Within PBEsol, the close-packed steps (A and B in turn) on the (0001) surface of Ti (P63/mmc) (unreconstructed, one layer high, from the vicinal (01-19) surface with terraces 11.3 Å wide, with two sorts of step in turn, for the Ti atom with 10 neighbours within 3.41 Å) is found to have a displacement u⊥ from the bulk lattice site (normal to the vicinal plane, positive outwards) of -0.07 Å, an average relative bond-length change Δd/d_bulk of -1.2 % and an εd − EF (occupied states only) of -1.14 eV.
Within rev-vdW-DF2, Sn(NMe2)4 adsorbed on bare θ-TaN(0001), ending in Ta (molecular adsorption, coverage 1.12 nm⁻²) (remark: the same calculation in r2SCAN+rVV10 missed its lab check; the surface is metastable, as it has a lower form; at best metastable, as a reacted form is lower in r2SCAN+rVV10) is found to have an adsorption energy (negative if bound) of -1.04 eV.
Within a mean-field microkinetic model on r2SCAN+rVV10//rev-vdW-DF2 (worse than guessing on published processes), thermal-mode ALD Mo on Mo(321) (precursor: Mo(C6H6)2, co-reactant: O3) (doses: 10 Pa for 2 s then 100 Pa for 10 s, with 5 s purges) (remark: this model missed its lab check; the growth of metal is probably false, as such processes give oxides; every site acts as a step edge in the model; the precursor already loosens a ligand as it lands; the model has no sink for the precursor's carbon, so any that stays limits growth; saturation is unsure, as dense layers rebuild the surface; self-limited growth) is found to have a net Mo growth per cycle at 400 °C of 2.8 atoms/nm².
Within r2SCAN + a Boltzmann size-effect model, monoclinic cobalt monogermanide (single-crystalline, (100) top surface, I ∥ [010], specularity parameter p = 0 at all surfaces) (remark: not checked against measurements; its bulk resistivity comes from a calculation that missed its lab check) is found to have a square-wire resistivity at 295 K and 5 nm linewidth of 10.9 μΩ cm, a square-wire resistivity at 295 K and 10 nm linewidth of 8.50 μΩ cm and a square-wire resistivity at 295 K and 20 nm linewidth of 7.29 μΩ cm.
Within HSE06, Ru at a substitutional site (Ru_Ge) in alpha-germanium (at the measured lattice, charge -1, spin 1/2, about C3v symmetry, nucleus: Ge with 4 Ge at 2.44 to 2.45 Å, 6.1 Å from the atom with the most spin, mean of 3 alike) (remark: sensitive to the k-mesh; rough, as it's sensitive to the k-mesh; the isotropic part lacks core polarization) is found to have a ⁷³Ge Fermi contact hyperfine interaction of -21.9 MHz and a ⁷³Ge anisotropic hf coupling A_aniso (A∥ = A_iso + 2A_aniso) of -0.56 MHz.
the reaction MoH2Cp2* → MoH2(cyclo[CCHCHCHCH])(Cp)* + H* on Mo/N-terminated β-Mo2N(001) was studied in RPBE//rev-vdW-DF2 (remark: an adsorbate's ring lies on the surface, and has nearly left its metal; it probably has a faster way to split), where its activation energy from the adsorbed reactant equals 0.65 eV.
2H-MoS2 (P63/mmc) with P on 1.56% of the S sites (5.8×10²⁰ cm⁻³) (bulk layered crystal, periodic array of neutral dopants, at the undoped r2SCAN+rVV10 lattice, no spin-orbit coupling) was studied in LAK on r2SCAN+rVV10 geometries (remark: the same calculation in HSE06 missed its lab check), where its free-hole optical mass m_opt equals 0.884 m_e and its unscreened free-carrier plasma energy equals 0.948 eV.
Within HSE06-D3(BJ)//r2SCAN+rVV10, the reaction Al-O-H* + SiH(NMe2)3 → Al-O-SiH(NMe2)2* + HNMe2 (next cycle's ligand exchange; following O-H* + AlMe3 → O-AlMe2* + CH4 and then O-AlMe2* + H2O → O-AlMe(OH)* + CH4 and then O-AlMe(OH)* + H2O → O-Al(OH)2* + CH4; the grafted Al is bonded to one O and one OH of the surface) on α-cristobalite SiO2(101) with a single-silanol surface concentration of 4.9 × 10¹⁴ cm⁻² (cell area 1.63 nm²) (remark: the starting surface has a lower form) is found to have a calculated band gap of the thin slab before the reaction step (surface states included) of 7.22 eV, an E_HOMO − E_vac of the slab before the reaction step of -8.48 eV, a pre-reaction slab LUMO (vs. vacuum) of -1.26 eV, a calculated HOMO–LUMO gap of the thin slab after reaction (including surface states, any gaseous by-product removed) of 4.58 eV, a post-reaction HOMO level of the slab relative to E_vac (any gaseous by-product removed) of -5.87 eV and a position of the reacted slab's lowest empty electronic state relative to E_vac after release of any product gas of -1.29 eV.
cubic (zinc blende) AlN with 6.25 cation% substitutional Mg and compensating N vacancies (2.08% of N sites) (unstressed, disorder represented by a single Al45Mg3N47 quasirandom cell) was studied in LDA (remark: not checked against measurements), where its lattice parameter a equals 4.369 Å.
Within r2SCAN+rVV10, the reaction Al-N + CH3OH → Al-OCH3 + H-N of one molecule with one Al-N bond in amorphous AlN (at one 1.9 Å bond picked for a low transition state, with the attacked Al bonded to 4 N, and the leaving N to 5 Al at angles of 85°, 96°, 104° and 133° to the bond) (remark: barely checked against measurements; a learned potential made the glass; other bonds change too; probably about 0.2 eV too low, to judge by coupled cluster on molecules; the search is unsure in glasses with a metal; includes the molecule's move from another atom, where it may react more easily; next to no barrier is left with zero-point energy; the attacked bond doesn't fully break) is found to have an activation barrier ΔE‡ referenced to the molecule's most stable precursor state at the bond of 0.01 eV.
the reaction SiH3CH3* → SiH2CH3* + H* on Si-terminated tetragonal WSi2(112) precovered with 18.5 W per nm² (1.24 nm² cell) was studied in rev-vdW-DF2 (remark: not checked against measurements; an adsorbed state may be short-lived; it may split as it lands; the layer is metastable), where its reaction energy for separately adsorbed reactants and products equals -1.19 eV.
Within TASK on r2SCAN+rVV10 geometries, technetium-doped 2H-WSe2 (P63/mmc) at a doping level of 6.7×10²⁰ atoms/cm³ (4.17% W-site substitution) (bulk layered crystal, periodic neutral dopants, undoped r2SCAN+rVV10 lattice, site symmetry mm2, no SOC) (remark: not checked against measurements; another form is close in energy, and other methods may prefer it) is found to have a mean energy of the minority-spin Tc d level in the conduction band above the valence band edge of 1.56 eV, an onset of the minority-spin Tc d-derived conduction-band states above the VBM of 1.24 eV, an E_top(Tc d, minority spin, in CB) − E_VBM of 1.84 eV, a fractional occupation of the conduction-band Tc d level in the minority spin channel of 0.0 % and a fraction of the minority-spin Tc d conduction-band state localized on Tc of 32 %.